When LiCu2VS3Se in Cm is calculated with MACE-MPA-0 (machine-learned potential), the shear modulus (Hill average) is 14.19 GPa, the Young's modulus (Hill average) is 35.55 GPa, the highest zone-centre vibration of the computed cell is 440.2 cm⁻¹, the energy of mixing from Cu3VS3Se and Li3VS3Se in the R3m structure is 11.53 meV/atom, the Poisson's ratio (Hill average) is 0.253 and the longitudinal speed of sound in a polycrystal is 3.602 km/s.

We ran MACE-MPA-0 (machine-learned potential) on hexagonal CsY2TlS4 in P-6m2, No. 187 and found that its shear modulus (Hill average) is 23.57 GPa, its Young's modulus (Hill average) is 59.45 GPa, its elastic constant C11 is 76.04 GPa, its elastic constant C12 is 24.97 GPa, its elastic constant C13 is 23.87 GPa and its elastic constant C33 is 75.67 GPa.